DFT results

| Formula | System | Functional | Remark | Result |
|---|---|---|---|---|
| Hf0.5Zr0.5O2:Mg (Pca2₁, 3.12% cation-site substitution, 1.56% of O sites vacant for charge balance) | +1% biaxially strained (001) film, disorder represented by a single Zr16Hf15MgO63 SQS, concerted polarization flip, polar and spacer layers exchanging roles | r2SCAN+rVV10 | not checked against measurements | switching barrier E_b 38.4 meV per formula unit; energy of the switched state relative to the initial state, with the dopant sites unchanged 14.0 meV per formula unit; c-axis spontaneous polarization, half the polarization change on switching 47.1 μC/cm² |
| wz-GaN:Ca,Ge with 25% Ca and 25% Ge as percentages of all cation sites | σ = 0, Ga24Ca12Ge12N48 SQS (one configuration), lowest path found for P reversal of 48 f.u., no constraint on the path | HSE06 on r2SCAN+rVV10 geometries | not checked against measurements | switching barrier E_b 61.1 meV per formula unit |
| polar orthorhombic (Pca21) ZrO2 with Y on 6.25% of the cation sites and Nb on 6.25% of the cation sites | +2% biaxially strained (001) film, disorder represented by a single Zr28Y2Nb2O64 SQS, concerted polarization flip, polar and spacer layers exchanging roles | DFT-PBEsol | not checked against measurements | switching barrier E_b 11.4 meV per formula unit; energy of the switched state relative to the initial state, with the dopant sites unchanged -1.6 meV per formula unit; c-axis spontaneous polarization, half the polarization change on switching 45.3 μC/cm² |
| ZrO2:Be (Pca2₁, 3.12% cation-site substitution, 1.56% of O sites vacant for charge balance) | (001) film, +2% biaxial strain, Zr31BeO63 SQS cell, homogeneous polarization switching via Pbcm with O crossing the cation planes | HSE06 on r2SCAN+rVV10 geometries | not checked against measurements | switching barrier E_b 187.0 meV per formula unit |
| wz-GaN:Mg,Ti with 8.33% Mg and 8.33% Ti as percentages of all cation sites | (0001) film with ε_xx = ε_yy = 0% in the film plane, one Ga40Mg4Ti4N48 SQS supercell, all dipoles reversed together via the layered hexagonal structure | DFT (LDA) | not checked against measurements | switching barrier E_b 450.8 meV per formula unit; energy of the switched state relative to the initial state, with the dopant sites unchanged 3.0 meV per formula unit; c-axis spontaneous polarization, half the polarization change on switching 133.2 μC/cm² |
| polar orthorhombic (Pca21) HfO2 with S on 6.25% of the anion sites | Hf32O60S4 cell at zero stress, coherent polarization reversal via the tetragonal structure | DFT-PBEsol | not checked against measurements; the tetragonal structure is distorted | switching barrier E_b 116.9 meV per formula unit; energy of the switched state relative to the initial state, with the dopant sites unchanged 0.0 meV per formula unit; c-axis spontaneous polarization, half the polarization change on switching 63.7 μC/cm² |
| polar orthorhombic (Pca21) Hf0.5Zr0.5O2 with Ca on 3.12% of the cation sites and W on 3.12% of the cation sites | zero stress, single Hf15Zr15CaWO64 SQS, homogeneous polarization switching via the tetragonal phase | DFT-r2SCAN | not checked against measurements | switching barrier E_b 47.5 meV per formula unit; energy of the switched state relative to the initial state, with the dopant sites unchanged -2.3 meV per formula unit; c-axis spontaneous polarization, half the polarization change on switching 50.6 μC/cm² |
| polar Pca2₁ orthorhombic ZrO2 | (101) film at +2% in-plane biaxial strain, single-domain switching, cross-plane oxygen motion through Pbcm | r2SCAN+rVV10 | not checked against measurements | switching barrier E_b 162.6 meV per formula unit; c-axis spontaneous polarization, half the polarization change on switching 70.2 μC/cm²; out-of-plane P_s 49.6 μC/cm² |
| wurtzite polymorph of ZnO with Se substituting for 4.17 of every 100 anions | free of stress, Zn48O46Se2 per cell, coherent 180° polarization switching through the hexagonal layered form | HSE06 on r2SCAN+rVV10 geometries | not checked against measurements | switching barrier E_b 165.9 meV per formula unit |
| polar orthorhombic (Pca21) HfO2 with Ce on 6.25% of the cation sites | (001) film at +3% biaxial strain, one quasi-random Hf30Ce2O64 cell, uniform polarization reversal with oxygen crossing the cation planes, through Pbcm | r2SCAN+rVV10 | not checked against measurements | switching barrier E_b 172.5 meV per formula unit; energy of the switched state relative to the initial state, with the dopant sites unchanged -0.1 meV per formula unit; c-axis spontaneous polarization, half the polarization change on switching 74.7 μC/cm² |
| wz-Al0.75Sc0.25N:Mg,Zr with 4.17% Mg and 4.17% Zr as percentages of all cation sites | fully relaxed, one Al32Sc12Zr2Mg2N48 SQS, uniform switching through the layered hexagonal (P6_3/mmc) structure | DFT (LDA) | not checked against measurements | switching barrier E_b 54.6 meV per formula unit; energy of the switched state relative to the initial state, with the dopant sites unchanged 11.0 meV per formula unit; c-axis spontaneous polarization, half the polarization change on switching 109.8 μC/cm² |
| polar orthorhombic (Pca21) HfO2 with Mg on 6.25% of the cation sites and Nb on 12.5% of the cation sites | stress-free, one Hf26Nb4Mg2O64 SQS, homogeneous ferroelectric reversal, oxygen shifting across the cation planes via the Pbcm phase | DFT (LDA) | not checked against measurements | switching barrier E_b 157.4 meV per formula unit; energy of the switched state relative to the initial state, with the dopant sites unchanged 4.5 meV per formula unit; c-axis spontaneous polarization, half the polarization change on switching 68.7 μC/cm² |
| HfO2:Y (Pca2₁, 12.5% cation-site substitution, 3.12% of O sites vacant for charge balance) | +2% biaxially strained (111) film, disorder represented by a single Hf28Y4O62 SQS, concerted polarization flip, polar and spacer layers exchanging roles | r2SCAN+rVV10 | not checked against measurements | switching barrier E_b 33.5 meV per formula unit; energy of the switched state relative to the initial state, with the dopant sites unchanged 31.9 meV per formula unit; c-axis spontaneous polarization, half the polarization change on switching 37.1 μC/cm²; out-of-plane P_s 21.0 μC/cm² |
| polar orthorhombic (Pca21) ZrO2 with Ca on 6.25% of the cation sites and Nb on 12.5% of the cation sites | stress-free, one Zr26Nb4Ca2O64 SQS, homogeneous ferroelectric reversal, oxygen shifting across the cation planes via the Pbcm phase | DFT-r2SCAN | not checked against measurements | switching barrier E_b 133.5 meV per formula unit; energy of the switched state relative to the initial state, with the dopant sites unchanged 3.9 meV per formula unit; c-axis spontaneous polarization, half the polarization change on switching 70.2 μC/cm² |
| polar Pca2₁ orthorhombic Hf0.5Zr0.5O2 | (101) film, -3% biaxial strain, Hf16Zr16O64 SQS cell, homogeneous polarization switching via Pbcm with O crossing the cation planes | DFT-PBEsol | not checked against measurements | switching barrier E_b 115.9 meV per formula unit; c-axis spontaneous polarization, half the polarization change on switching 64.8 μC/cm² |
| polar orthorhombic (Pca21) HfO2 with N on 3.12% of the anion sites and compensating vacancies on 1.56% of the O sites | (001) film at -2% biaxial strain, Hf32O61N2 cell, lowest unconstrained path found for polarization reversal in 32 formula units | DFT-r2SCAN | not checked against measurements; the path passes a structure below both polar states | switching barrier E_b 42.5 meV per formula unit |
| polar orthorhombic (Pca21) Hf0.5Zr0.5O2 with La on 6.25% of the cation sites and Cl on 3.12% of the anion sites | stress-free, one quasi-random Hf15Zr15La2O62Cl2 cell, uniform polarization reversal with oxygen crossing the cation planes, through Pbcm | DFT (LDA) | not checked against measurements | switching barrier E_b 106.4 meV per formula unit; energy of the switched state relative to the initial state, with the dopant sites unchanged 11.5 meV per formula unit; c-axis spontaneous polarization, half the polarization change on switching 59.3 μC/cm² |
| HfO2:Sc (Pca2₁, 12.5% cation-site substitution, 3.12% of O sites vacant for charge balance) | (001) film, 0% biaxial strain, Hf28Sc4O62 SQS cell, homogeneous polarization switching via Pbcm with O crossing the cation planes | HSE06 on r2SCAN+rVV10 geometries | not checked against measurements | switching barrier E_b 180.0 meV per formula unit |
| vacancy-compensated, anion-doped Pca2₁ ZrO2 with N on 3.12% of anion sites and 1.56% of O sites empty | (111) thin film, ε_biaxial = +2%, Zr32O61N2 supercell, coherent switching by interchange of the polar and spacer layers | HSE06 on r2SCAN+rVV10 geometries | not checked against measurements | switching barrier E_b 34.9 meV per formula unit |
| wz-AlN:Zn,Zr with 8.33% Zn and 8.33% Zr as percentages of all cation sites | (0001) film with ε_xx = ε_yy = +3% in the film plane, one Al40Zn4Zr4N48 SQS supercell, all dipoles reversed together via the layered hexagonal structure | DFT (LDA) | not checked against measurements | switching barrier E_b 142.2 meV per formula unit; energy of the switched state relative to the initial state, with the dopant sites unchanged -3.0 meV per formula unit; c-axis spontaneous polarization, half the polarization change on switching 108.8 μC/cm² |
| wurtzite GaN with Be on 12.5% of the cation sites and Ge on 12.5% of the cation sites | stress-free, one quasi-random Ga36Be6Ge6N48 cell, lowest unconstrained path found for polarization reversal in 48 formula units | HSE06 on r2SCAN+rVV10 geometries | not checked against measurements | switching barrier E_b 92.1 meV per formula unit |
| wurtzite ZnS with Ca on 8.33% of the cation sites | stress-free, one quasi-random Zn44Ca4S48 cell, uniform polarization reversal through the layered hexagonal structure | DFT (LDA) | not checked against measurements | switching barrier E_b 294.6 meV per formula unit; energy of the switched state relative to the initial state, with the dopant sites unchanged -0.3 meV per formula unit; c-axis spontaneous polarization, half the polarization change on switching 62.5 μC/cm² |
| Hf0.75Zr0.25O2:La (Pca2₁, 6.25% cation-site substitution, 1.56% of O sites vacant for charge balance) | stress-free, one Hf23Zr7La2O63 SQS, homogeneous ferroelectric reversal, oxygen shifting across the cation planes via the Pbcm phase | DFT-r2SCAN | not checked against measurements | switching barrier E_b 155.5 meV per formula unit; energy of the switched state relative to the initial state, with the dopant sites unchanged 5.2 meV per formula unit; c-axis spontaneous polarization, half the polarization change on switching 67.1 μC/cm² |
| polar orthorhombic (Pca21) Hf0.5Zr0.5O2 with La on 6.25% of the cation sites and Ta on 6.25% of the cation sites | +2% biaxially strained (001) film, disorder represented by a single Hf14Zr14La2Ta2O64 SQS, concerted polarization flip, polar and spacer layers exchanging roles | r2SCAN+rVV10 | not checked against measurements; the path passes a structure below both polar states | switching barrier E_b 11.3 meV per formula unit |
| Hf0.5Zr0.5O2:Mg (Pca2₁, 6.25% cation-site substitution, 3.12% of O sites vacant for charge balance) | biaxially strained (0%) (001) film, single Hf15Zr15Mg2O62 SQS, coherent polarization reversal through the tetragonal structure | HSE06 on r2SCAN+rVV10 geometries | not checked against measurements; the tetragonal structure is distorted | switching barrier E_b 36.3 meV per formula unit |
| wurtzite AlN with 8.33% Y on the cation sublattice | (0001) film under 0% biaxial strain, one quasirandom Al44Y4N48 supercell, lowest of the unconstrained polarization-reversal paths found, 48 f.u. reversed | HSE06 on r2SCAN+rVV10 geometries | not checked against measurements | switching barrier E_b 71.7 meV per formula unit |
| wurtzite Zn0.67Mg0.33O with 16.7% Sr on the cation sublattice | σ = 0, Zn24Mg16Sr8O48 SQS (one configuration), lowest path found for P reversal of 48 f.u., no constraint on the path | DFT-PBEsol | not checked against measurements | switching barrier E_b 28.9 meV per formula unit |
| HfO2 (Pca2₁) doped with Ce at 12.5% of the cation sublattice | (111) film under -2% biaxial strain, one quasirandom Hf28Ce4O64 supercell, lowest of the unconstrained polarization-reversal paths found, 32 f.u. reversed | DFT (LDA) | not checked against measurements; the saddle is unconfirmed | switching barrier E_b 20.0 meV per formula unit |
| zirconium-doped wurtzite Al0.75Sc0.25N (6.25% of the cation sites) with 2.08% compensating cation vacancies | (0001) film under -3% biaxial strain, one quasirandom Al32Sc12Zr3N48 supercell, lowest of the unconstrained polarization-reversal paths found, 48 f.u. reversed | HSE06 on r2SCAN+rVV10 geometries | not checked against measurements | switching barrier E_b 70.5 meV per formula unit |
| polar orthorhombic (Pca21) HfO2 with Sc on 3.12% of the cation sites and H on 1.56% of the anion sites | stress-free, one quasi-random Hf31ScO63H cell, lowest unconstrained path found for polarization reversal in 32 formula units | DFT-PBEsol | not checked against measurements | switching barrier E_b 58.4 meV per formula unit |
| wz-AlN:Mg,Zr with 16.7% Mg and 16.7% Zr as percentages of all cation sites | (0001) film under -3% biaxial strain, one quasirandom Al32Mg8Zr8N48 supercell, lowest of the unconstrained polarization-reversal paths found, 48 f.u. reversed | DFT-PBEsol | not checked against measurements | switching barrier E_b 65.2 meV per formula unit |
| w-Al0.75Sc0.25N:(Si,C) with Si substituting 4.17% of cations and C substituting 4.17% of anions | fully relaxed, one Al34Sc12Si2C2N46 SQS, uniform switching through the layered hexagonal (P6_3/mmc) structure | DFT-r2SCAN | not checked against measurements | switching barrier E_b 158.3 meV per formula unit; energy of the switched state relative to the initial state, with the dopant sites unchanged 42.4 meV per formula unit; c-axis spontaneous polarization, half the polarization change on switching 118.8 μC/cm² |